Relaxed structures from a DFT study of interstitial C near the interface of amorphous HfO2 on amorphous In3GaZn2O8

They can include metastable forms and reference structures, such as a clean host or a free molecule. Learned potentials proposed many of the starting structures, and made any amorphous part.

A periodic cell (CGa10Hf40In30O160Zn20, charge +2), relaxed in r2SCAN:
261
Lattice="11 0 0 0 11 0 0 0 26.6804" pbc="T T T"
Zn 6.592 4.868 0.027
O 7.915 1.035 0.085
O 4.441 5.517 0.248
In 1.922 9.195 0.2
O 4.123 0.158 0.579
O 3.683 8.167 0.628
Ga 0.871 4.093 0.742
O 10.519 5.464 0.938
In 9.667 1.868 0.987
Zn 4.907 1.885 1.071
O 0.549 7.805 1.154
O 6.807 9.724 1.188
O 8.926 7.506 1.816
In 10.046 9.424 1.806
O 1.014 10.262 1.798
O 6.907 5.024 1.917
O 2.019 5.055 1.938
O 0.592 2.67 1.967
In 3.846 6.409 2.029
In 4.738 9.627 1.986
Zn 7.267 0.366 2.156
In 1.874 1.03 2.44
In 8.86 5.293 2.374
Ga 0.86 6.448 2.433
Zn 7.179 8.091 2.359
O 9.255 0.251 2.474
O 3.558 2.274 2.508
O 6.253 2.059 2.632
O 9.134 3.161 2.78
Zn 5.85 3.884 2.918
O 5.328 7.684 2.867
O 2.299 7.313 3.223
O 3.204 10.477 3.24
Zn 2.946 3.882 3.385
O 4.535 5.045 3.627
O 5.886 10.645 3.555
O 10.637 5.848 3.661
Zn 4.536 1.021 3.856
In 1.781 9.146 3.919
O 10.576 9.098 3.927
Zn 7.799 2.358 3.966
In 10.954 3.486 4.013
O 0.707 1.312 4.277
O 8.059 5.736 4.352
O 7.463 8.265 4.425
In 10.016 0.08 4.592
In 5.768 6.593 4.694
In 9.415 7.387 4.663
O 1.83 3.873 4.928
O 8.099 0.698 4.981
In 6.715 9.937 5.347
O 3.597 1.409 5.457
O 7.05 3.119 5.626
O 9.8 3.657 5.694
O 3.917 6.898 5.818
Ga 8.121 4.664 5.885
O 1.933 9.052 5.961
In 1.63 1.4 6.241
In 2.65 5.266 6.289
O 6.366 5.546 6.354
O 4.824 9.689 6.38
O 10.814 0.094 6.544
O 9.862 8.05 6.555
Ga 3.494 8.418 6.744
Ga 4.301 0.417 6.867
Zn 5.517 3.571 6.875
In 7.667 1.448 6.99
Zn 0.355 9.201 7.049
O 7.537 10.349 7.2
O 5.613 1.563 7.407
O 3.85 4.194 7.53
O 8.832 5.366 7.471
O 1.016 5.62 7.464
In 10.586 4.048 7.712
O 2.751 0.353 7.816
Ga 9.131 7.124 7.94
O 0.901 2.368 7.952
O 9.122 2.343 8.096
Zn 6.457 6.039 8.186
O 3.044 8.099 8.529
In 10.381 0.607 8.585
O 7.528 7.617 8.724
O 6.384 4.048 8.764
O 0.572 9.772 8.918
Zn 1.404 6.712 9.039
In 7.06 9.727 9.116
O 10.389 7.064 9.276
Zn 5.443 1.341 9.438
Zn 2.105 2.104 9.441
In 2.685 9.989 9.491
In 4.376 4.451 9.593
O 4.957 10.421 9.58
O 7.316 1.163 9.682
O 9.11 10.053 9.727
In 8.053 3.368 9.765
O 10.064 4.282 9.817
O 5.357 6.381 9.786
O 4.011 2.455 9.912
O 2.69 5.65 10.195
Ga 10.536 8.81 10.299
O 10.472 1.256 10.527
In 3.764 7.372 10.683
O 2.306 0.562 10.754
Ga 9.795 5.951 10.794
O 1.27 7.887 10.779
In 6.998 7.09 11.074
O 6.6 9.11 11.141
O 1.657 3.043 11.206
O 8.001 5.286 11.156
In 8.581 0.588 11.255
O 9.153 7.697 11.342
In 10.619 3.083 11.647
O 3.489 9.192 11.554
Ga 5.118 10.154 11.571
O 8.499 2.713 11.765
Zn 0.778 0.407 11.888
In 3.571 1.972 11.978
O 4.049 4.107 12.086
In 2.045 4.881 12.092
O 10.829 9.711 12.09
O 5.432 0.914 12.219
O 10.864 5.284 12.187
O 5.243 6.84 12.464
In 1.345 8.341 12.818
Zn 8.08 4.255 12.899
O 8.05 10.699 13.014
In 9.122 8.817 13.126
O 10.78 1.523 13.164
Ga 4.979 5.176 13.217
O 2.307 6.513 13.43
O 2.573 1.009 13.573
O 6.398 4.158 13.735
O 5.165 9.874 13.653
O 1.194 3.918 13.938
O 10.662 7.565 13.944
Zn 5.795 8.05 13.949
O 7.652 7.661 13.972
Hf 6.352 0.417 14.194
O 9.226 4.646 14.402
Hf 0.029 5.638 14.385
Zn 3.354 10.386 14.354
Zn 9.746 0.749 14.683
Hf 1.151 2.059 14.698
O 2.224 8.786 14.724
O 5.187 1.94 15.033
O 4.333 5.315 14.98
O 8.064 0.37 15.39
Hf 3.104 6.951 15.37
O 0.448 10.972 15.377
Zn 8.275 6.724 15.491
O 10.385 2.447 15.684
Hf 5.828 3.886 15.696
O 4.859 7.992 15.655
O 1.483 5.854 15.931
O 2.431 2.43 16.235
O 5.819 10.779 16.165
O 7.487 2.772 16.33
O 7.009 5.405 16.339
O 9.977 5.974 16.283
O 3.077 10.763 16.305
Hf 9.213 3.907 16.418
Hf 1.323 9.749 16.624
Hf 4.331 1.24 16.813
O 7.612 7.939 17.006
Hf 5.786 8.945 17.177
Hf 7.776 0.898 17.302
O 4.72 3.383 17.3
O 2.494 7.835 17.322
O 10.78 8.299 17.355
O 0.046 4.085 17.642
Hf 0.578 6.422 17.669
O 9.481 10.658 17.656
Hf 1.926 3.3 17.932
O 5.944 1.263 18.307
O 9.175 2.016 18.328
O 8.543 4.594 18.271
Hf 7.012 6.014 18.296
Hf 9.014 8.79 18.306
O 5.258 7.376 18.377
O 4.468 9.886 18.549
O 7.215 10.01 18.499
O 1.278 10.628 18.471
O 3.341 1.899 18.656
O 2.129 5.171 18.707
O 0.838 2.075 19.135
Hf 3.5 8.13 19.225
Hf 10.446 0.514 19.252
O 5.91 4.832 19.326
Hf 5.235 2.986 19.376
Hf 9.961 3.629 19.451
O 10.598 5.869 19.506
O 8.284 7.158 19.451
O 1.385 7.702 19.717
Hf 2.512 0.593 20.01
O 9.97 9.432 20.023
Hf 5.956 10.695 20.049
O 6.778 2.445 20.552
Hf 1.463 5.767 20.599
O 3.551 6.604 20.576
O 4.519 0.996 20.696
O 2.744 9.627 20.716
O 9.784 1.901 20.782
O 8.758 4.457 20.899
O 0.655 0.128 20.979
O 4.192 3.63 21.03
O 0.499 3.971 20.966
O 5.21 9.072 20.975
Hf 9.252 6.354 21.073
Hf 0.699 9.054 21.198
O 7.453 10.739 21.348
O 2.302 1.854 21.652
O 0.04 6.93 21.91
Hf 0.356 2.138 22.005
Hf 4.321 5.421 22.016
O 8.062 7.687 22.031
Hf 7.426 3.429 22.066
O 6.347 5.202 22.167
O 2.229 5.615 22.482
Hf 3.96 9.073 22.527
Hf 4.123 2.101 22.556
Hf 8.308 9.614 22.646
O 1.992 8.483 22.828
O 10.328 9.386 22.859
O 4.148 0.005 23.078
O 4.852 7.236 23.147
O 6.055 2.39 23.334
O 8.629 5.401 23.278
O 3.951 4.037 23.49
Hf 7.015 6.652 23.503
O 0.421 0.793 23.629
O 8.616 2.628 23.591
O 0.331 3.288 23.751
Hf 1.266 6.811 23.752
O 7.082 8.769 24.082
O 8.691 10.766 24.384
O 3.225 1.911 24.579
Hf 9.623 4.153 24.585
Hf 10.708 10.262 24.743
O 5.745 5.654 24.844
O 4.035 9.058 24.772
O 10.779 5.919 24.892
O 2.78 6.23 25.013
Hf 7.162 2.049 25.07
Hf 3.978 0.057 25.157
O 6.047 0.227 25.23
Hf 1.092 1.95 25.182
O 0.594 8.341 25.269
Hf 3.91 4.091 25.446
Hf 4.443 7.186 25.456
O 1.936 10.751 25.482
O 8.282 6.856 25.559
O 8.018 3.767 25.813
Hf 7.436 9.886 25.838
O 10.793 0.721 26.23
O 5.446 2.926 26.177
O 10.63 3.221 26.211
O 2.196 3.47 26.274
C 7.238 6.774 26.371
Hf 10.21 7.17 26.39
O 6.469 7.817 26.369
O 9.433 9.22 26.396

A periodic cell (CGa10Hf40In30O160Zn20, charge +4), relaxed in r2SCAN:
261
Lattice="11 0 0 0 11 0 0 0 26.6804" pbc="T T T"
In 1.647 9.377 0.236
O 4.26 5.708 0.29
Zn 7.035 3.184 0.538
O 5.024 10.991 0.551
O 7.024 5.421 0.658
O 3.34 8.245 0.692
In 9.617 1.777 0.774
Ga 0.759 4.102 0.758
O 10.519 5.5 0.945
O 0.348 7.878 1.164
Zn 4.777 1.796 1.28
O 7.512 9.77 1.479
O 8.782 7.392 1.606
Zn 6.921 7.853 1.725
O 8.554 3.328 1.81
In 9.605 9.518 1.794
In 4.606 9.505 1.944
O 0.604 10.297 1.878
O 0.353 2.721 2.016
O 1.861 5.016 2.065
In 3.606 6.411 2.103
In 1.662 1.039 2.236
In 8.747 5.345 2.224
Ga 0.639 6.451 2.405
Zn 7.064 0.356 2.451
O 9.178 0.631 2.548
O 3.403 2.127 2.601
O 6.294 2.215 2.567
O 5.259 7.622 2.736
O 2.978 10.421 2.971
O 2.038 7.312 3.28
Zn 2.992 3.829 3.387
Zn 8.157 2.338 3.56
O 4.526 5.009 3.58
O 5.64 10.547 3.569
Zn 5.95 3.732 3.733
O 10.337 5.915 3.668
In 1.46 9.208 3.738
O 7.408 5.267 3.864
O 10.251 9.171 3.878
Zn 4.151 0.728 3.975
In 0.108 3.464 4.051
O 0.71 1.296 4.298
In 9.907 0.186 4.59
In 5.686 6.634 4.63
O 7.351 8.073 4.557
In 9.317 7.457 4.716
O 9.259 3.314 4.835
O 7.898 0.653 4.86
O 1.854 4.006 4.92
In 6.648 9.852 5.33
O 3.522 1.337 5.613
O 6.708 3.15 5.574
Ga 7.923 4.613 5.658
O 3.809 6.984 5.66
O 1.828 9.368 5.777
In 1.564 1.047 6.302
In 2.645 5.354 6.31
O 6.5 5.757 6.312
O 4.768 9.69 6.366
O 10.643 0.043 6.535
O 9.882 8.003 6.588
Ga 3.33 8.517 6.557
In 7.576 1.457 6.834
O 9.132 5.264 6.937
Ga 4.293 0.366 7.035
Zn 5.418 3.487 7.022
Zn 0.335 9.171 7.056
O 7.489 10.35 7.169
O 5.591 1.543 7.497
O 1.02 5.524 7.517
O 3.911 4.423 7.587
In 10.654 3.968 7.828
O 0.869 2.243 7.925
O 9.075 2.383 7.891
Ga 9.161 6.915 7.864
O 2.727 0.235 7.956
Zn 6.238 6.081 8.159
O 2.773 8.091 8.251
In 10.207 0.575 8.565
O 7.578 7.451 8.688
O 6.367 4.121 8.777
O 0.455 9.784 8.893
Zn 1.457 6.721 9.041
In 7.039 9.584 9.048
O 10.382 6.949 9.256
Zn 2.12 1.915 9.401
Zn 5.48 1.284 9.534
O 5.03 10.36 9.547
In 2.586 9.754 9.58
O 7.367 1.274 9.684
In 4.337 4.453 9.68
O 9.016 10.027 9.725
In 7.996 3.343 9.788
O 9.988 4.227 9.8
O 4.006 2.418 9.879
O 5.271 6.433 9.85
O 2.648 5.66 10.272
Ga 10.468 8.784 10.26
O 10.409 1.221 10.501
O 1.286 8.026 10.711
O 2.31 0.444 10.772
Ga 9.79 5.907 10.805
In 7.011 7.03 11.027
O 6.656 9.051 11.131
O 1.652 2.961 11.185
O 8.006 5.237 11.189
In 3.777 7.177 11.179
In 8.516 0.556 11.27
O 9.171 7.658 11.326
In 10.609 3.018 11.643
O 3.549 9.154 11.56
Ga 5.175 10.093 11.551
Zn 0.737 0.369 11.833
O 8.509 2.679 11.81
In 3.574 1.891 11.944
O 4.087 4.074 12.063
In 2.038 4.781 12.127
O 10.781 9.691 12.089
O 5.462 0.864 12.183
O 10.867 5.216 12.177
O 5.415 6.758 12.573
In 1.331 8.351 12.806
Zn 8.076 4.203 12.932
O 8.036 10.658 13.029
In 9.125 8.78 13.118
O 10.857 1.489 13.172
O 2.614 6.607 13.185
Ga 5.01 5.086 13.267
O 2.676 1 13.621
O 5.218 9.833 13.662
O 6.417 4.08 13.804
O 10.714 7.488 13.88
O 1.253 3.932 13.962
Zn 5.889 8.037 14.044
O 7.734 7.656 14.071
Hf 6.391 0.382 14.219
O 9.215 4.593 14.436
Hf 10.987 5.581 14.393
Zn 3.413 10.347 14.376
Zn 9.828 0.733 14.711
Hf 1.231 2.03 14.704
O 2.247 8.767 14.704
O 4.344 5.282 15.003
O 5.238 1.918 15.09
Hf 3.184 6.977 15.339
O 8.129 0.384 15.391
O 0.556 10.987 15.412
Zn 8.303 6.697 15.581
O 10.47 2.44 15.681
O 4.915 7.984 15.728
Hf 5.858 3.881 15.767
O 1.518 5.921 15.836
O 2.515 2.371 16.249
O 5.883 10.727 16.188
O 10.021 5.936 16.286
O 7.52 2.772 16.367
Hf 9.27 3.852 16.448
O 7.005 5.405 16.415
O 3.191 10.661 16.369
Hf 1.381 9.731 16.669
Hf 4.375 1.205 16.816
O 7.665 7.924 17.065
Hf 7.859 0.892 17.304
O 2.558 7.799 17.319
O 10.859 8.262 17.335
Hf 5.875 8.936 17.28
O 4.71 3.442 17.387
O 0.18 4.114 17.621
Hf 0.654 6.381 17.643
O 9.588 10.66 17.649
Hf 2.045 3.289 17.936
O 5.97 1.272 18.277
O 9.273 2.039 18.277
O 8.66 4.604 18.268
Hf 9.109 8.792 18.309
Hf 7.09 5.97 18.38
O 5.323 7.282 18.421
O 7.307 10.051 18.499
O 1.414 10.588 18.523
O 3.407 1.853 18.688
O 2.244 5.181 18.745
O 4.659 9.779 18.798
O 0.915 2.077 19.088
Hf 3.543 8.054 19.2
Hf 10.538 0.505 19.267
Hf 5.223 2.956 19.408
Hf 10.096 3.639 19.438
O 6.162 4.699 19.527
O 10.708 5.863 19.53
O 8.378 7.153 19.46
O 1.502 7.701 19.762
O 10.166 9.369 19.943
Hf 2.636 0.55 20.078
Hf 6.223 10.962 20.123
O 6.829 2.208 20.442
Hf 1.548 5.755 20.634
O 9.921 1.918 20.716
O 3.712 6.689 20.702
O 4.583 1.06 20.772
O 8.822 4.484 20.845
O 2.987 9.586 20.805
O 0.77 0.107 21.015
O 0.576 3.965 21.004
O 7.995 10.88 21.001
Hf 9.341 6.379 21.111
O 4.332 3.706 21.168
Hf 0.776 9.026 21.218
O 2.362 1.923 21.637
O 5.842 9.604 21.705
Hf 7.389 3.472 21.825
O 0.137 6.965 21.907
Hf 0.415 2.115 22.023
O 7.996 7.697 21.958
Hf 4.379 5.496 22.202
O 6.407 5.222 22.366
O 2.28 5.599 22.54
Hf 8.024 9.652 22.491
Hf 4.116 2.19 22.656
Hf 4.056 9.203 22.66
O 10.118 9.377 22.739
O 2.03 8.526 22.881
O 6.158 2.322 23.142
O 3.971 0.111 23.183
O 8.788 2.731 23.17
O 8.859 5.583 23.193
O 4.967 7.267 23.407
Hf 7.194 6.744 23.544
O 0.62 0.658 23.703
O 4.175 4.134 23.729
O 0.41 3.234 23.763
Hf 1.334 6.858 23.804
O 8.558 10.984 24.13
O 7.273 8.679 24.269
Hf 9.706 4.165 24.448
Hf 7.493 1.732 24.548
Hf 10.438 10.238 24.546
O 3.22 1.987 24.618
O 6.078 0.21 24.876
O 10.812 5.972 24.94
O 3.836 9.225 24.866
O 2.811 6.338 25.02
Hf 4.088 0.199 25.283
Hf 1.156 1.898 25.258
O 6.139 5.845 25.308
O 0.543 8.525 25.252
O 8.042 3.496 25.464
Hf 3.859 4.173 25.686
O 8.206 6.372 25.679
Hf 4.423 7.415 25.655
Hf 7.215 9.922 26.024
O 10.789 0.566 26.132
O 10.631 3.175 26.147
C 7.117 5.862 26.168
O 9.241 9.188 26.183
O 2.145 3.469 26.396
Hf 10.102 7.24 26.381
O 2.345 0.357 26.48
O 5.242 2.949 26.471
O 7.827 1.035 26.556
O 6.005 8.343 26.643

A periodic cell (CGa10Hf40In30O160Zn20, charge +3, net moment 1 μB), relaxed in r2SCAN:
261
Lattice="11 0 0 0 11 0 0 0 26.6804" pbc="T T T"
C 5.816 5.558 0.024
In 1.582 9.355 0.255
O 4.555 5.654 0.413
O 4.87 0.068 0.546
Zn 7.041 3.083 0.517
O 3.288 8.173 0.665
In 9.619 1.735 0.808
Ga 0.764 4.088 0.755
O 6.732 5.297 0.806
O 10.535 5.489 0.922
O 0.241 7.926 1.194
Zn 4.683 1.879 1.252
O 7.504 9.726 1.426
O 8.7 7.298 1.523
Zn 6.884 7.83 1.688
O 8.556 3.312 1.815
In 9.602 9.443 1.767
O 1.937 5.106 1.941
In 4.565 9.538 1.904
O 0.58 10.36 1.87
O 0.351 2.783 2.073
In 8.72 5.321 2.2
In 3.56 6.512 2.208
Zn 7.042 0.366 2.33
In 1.593 1.079 2.414
Ga 0.6 6.463 2.355
O 9.128 0.6 2.547
O 6.266 2.248 2.474
O 3.365 2.155 2.625
O 5.237 7.674 2.734
O 2.951 10.419 2.995
O 1.948 7.318 3.325
Zn 2.958 3.879 3.365
O 5.645 10.58 3.505
Zn 8.119 2.321 3.569
O 4.507 5.05 3.562
O 10.332 5.855 3.639
Zn 5.938 3.76 3.676
In 1.413 9.225 3.768
O 7.388 5.277 3.864
O 10.213 9.152 3.868
Zn 4.167 0.746 3.959
In 0.035 3.566 4.098
O 0.629 1.34 4.355
In 9.856 0.161 4.599
In 5.689 6.65 4.642
O 7.331 8.074 4.575
In 9.3 7.421 4.723
O 7.859 0.676 4.865
O 9.192 3.306 4.882
O 1.833 4.075 4.892
In 6.631 9.874 5.299
O 6.645 3.154 5.542
O 3.476 1.345 5.583
O 3.795 7.011 5.645
Ga 7.889 4.606 5.657
O 1.81 9.399 5.805
In 1.526 1.037 6.316
In 2.628 5.38 6.308
O 6.463 5.736 6.327
O 4.749 9.722 6.34
O 10.601 0.034 6.551
O 9.87 8.003 6.593
Ga 3.322 8.538 6.556
In 7.548 1.481 6.827
Ga 4.269 0.399 6.996
Zn 5.388 3.522 6.996
O 9.102 5.266 6.952
Zn 0.308 9.174 7.069
O 7.452 10.37 7.166
O 5.559 1.569 7.497
O 1.004 5.537 7.527
O 3.878 4.432 7.595
In 10.636 3.975 7.826
O 0.84 2.242 7.94
O 9.042 2.395 7.914
Ga 9.151 6.919 7.871
O 2.727 0.265 7.962
Zn 6.236 6.09 8.168
O 2.79 8.101 8.261
In 10.182 0.581 8.568
O 7.57 7.461 8.704
O 6.35 4.128 8.783
O 0.457 9.796 8.906
Zn 1.456 6.733 9.04
In 7.026 9.602 9.043
O 10.374 6.963 9.265
Zn 2.116 1.92 9.396
Zn 5.452 1.283 9.511
In 2.596 9.77 9.576
O 5.001 10.359 9.573
O 7.337 1.268 9.695
In 4.331 4.461 9.676
O 9.008 10.029 9.728
In 7.984 3.343 9.781
O 9.982 4.235 9.808
O 3.995 2.428 9.889
O 5.267 6.446 9.858
O 2.647 5.669 10.277
Ga 10.47 8.791 10.261
O 10.393 1.224 10.507
O 1.292 8.029 10.713
O 2.311 0.451 10.778
Ga 9.788 5.915 10.807
In 7.014 7.048 11.019
O 6.653 9.068 11.137
O 1.647 2.966 11.19
O 8.003 5.25 11.191
In 3.775 7.191 11.176
In 8.499 0.559 11.268
O 9.171 7.667 11.337
In 10.601 3.026 11.634
O 3.538 9.162 11.598
Ga 5.169 10.103 11.561
Zn 0.73 0.38 11.823
O 8.501 2.685 11.809
In 3.575 1.898 11.945
O 4.085 4.081 12.071
In 2.038 4.787 12.124
O 10.788 9.699 12.092
O 5.462 0.871 12.205
O 10.87 5.227 12.181
O 5.418 6.77 12.577
In 1.35 8.372 12.803
Zn 8.081 4.217 12.925
O 8.046 10.667 13.035
In 9.136 8.791 13.123
O 10.867 1.504 13.171
O 2.612 6.612 13.195
Ga 5.014 5.096 13.264
O 2.686 1.012 13.627
O 5.229 9.84 13.677
O 6.424 4.092 13.801
O 10.731 7.508 13.883
O 1.264 3.943 13.969
Zn 5.897 8.042 14.047
O 7.745 7.683 14.094
Hf 6.399 0.392 14.22
O 9.229 4.605 14.426
Hf 0.005 5.6 14.387
Zn 3.424 10.36 14.378
Zn 9.838 0.736 14.696
Hf 1.242 2.042 14.703
O 2.259 8.779 14.708
O 4.353 5.291 15.003
O 5.25 1.925 15.096
Hf 3.195 6.985 15.336
O 8.143 0.39 15.389
O 0.563 10.988 15.404
Zn 8.316 6.704 15.588
O 10.479 2.435 15.68
O 4.925 7.995 15.735
Hf 5.872 3.895 15.765
O 1.533 5.931 15.836
O 2.529 2.379 16.25
O 5.902 10.741 16.197
O 10.04 5.947 16.275
O 7.538 2.784 16.358
Hf 9.288 3.86 16.425
O 7.001 5.428 16.412
O 3.201 10.675 16.367
Hf 1.391 9.739 16.661
Hf 4.396 1.21 16.827
O 7.684 7.922 17.088
Hf 7.878 0.899 17.3
O 2.562 7.807 17.318
O 10.871 8.266 17.342
Hf 5.892 8.946 17.284
O 4.73 3.446 17.383
O 0.203 4.117 17.606
Hf 0.668 6.385 17.646
O 9.6 10.662 17.654
Hf 2.071 3.295 17.938
O 8.68 4.628 18.227
O 6.008 1.285 18.286
O 9.285 2.046 18.275
Hf 9.127 8.794 18.328
Hf 7.122 5.996 18.383
O 5.335 7.306 18.414
O 7.327 10.06 18.515
O 1.427 10.6 18.512
O 3.433 1.861 18.687
O 2.259 5.19 18.744
O 4.668 9.8 18.781
O 0.935 2.083 19.085
Hf 3.551 8.078 19.186
Hf 10.554 0.508 19.271
Hf 5.274 2.985 19.402
Hf 10.112 3.644 19.418
O 6.134 4.765 19.517
O 10.727 5.862 19.524
O 8.384 7.176 19.509
O 1.513 7.699 19.78
O 10.184 9.383 19.942
Hf 2.634 0.564 20.068
Hf 6.262 10.977 20.135
O 6.853 2.234 20.476
Hf 1.571 5.75 20.638
O 9.925 1.925 20.712
O 8.769 4.464 20.733
O 3.762 6.722 20.677
O 4.598 1.053 20.76
O 2.991 9.599 20.787
O 0.776 0.101 21.009
O 0.564 3.981 21.015
O 4.31 3.71 21.091
Hf 9.362 6.324 21.139
O 7.994 10.84 21.067
Hf 0.771 9.021 21.238
O 2.349 1.927 21.632
O 5.852 9.558 21.683
Hf 7.505 3.436 21.905
O 0.175 6.916 21.942
Hf 0.398 2.12 22.053
Hf 4.478 5.508 22.121
O 8.048 7.562 22.111
O 6.455 5.136 22.516
O 2.379 5.602 22.522
Hf 7.973 9.537 22.517
Hf 4.143 2.182 22.581
Hf 4.05 9.205 22.612
O 10.111 9.333 22.716
O 2.047 8.503 22.868
O 8.943 5.37 23.046
O 6.18 2.267 23.145
O 3.965 0.126 23.152
O 8.849 2.627 23.222
O 4.87 7.268 23.406
O 4.176 4.086 23.585
O 0.586 0.632 23.672
O 0.4 3.219 23.793
Hf 7.353 6.563 23.788
Hf 1.411 6.794 23.805
O 8.522 10.854 24.157
O 7.206 8.577 24.298
Hf 7.509 1.657 24.548
Hf 9.671 4.201 24.547
Hf 10.446 10.169 24.529
O 3.232 2.055 24.596
O 3.808 9.255 24.804
O 6.075 0.147 24.891
O 0.009 5.849 24.921
O 2.889 6.163 25.14
Hf 4.067 0.237 25.245
O 0.558 8.45 25.209
Hf 1.089 1.851 25.254
O 5.881 5.763 25.414
O 8.515 6.237 25.399
O 7.984 3.428 25.456
Hf 3.746 4.067 25.479
Hf 4.392 7.515 25.514
Hf 7.251 9.847 25.982
O 10.707 0.538 26.091
O 9.259 9.137 26.144
O 10.608 3.128 26.189
O 2.259 0.244 26.252
Hf 10.054 7.131 26.272
O 5.17 3.021 26.429
O 2.117 3.398 26.392
O 7.8 1.002 26.58
O 5.91 8.346 26.631
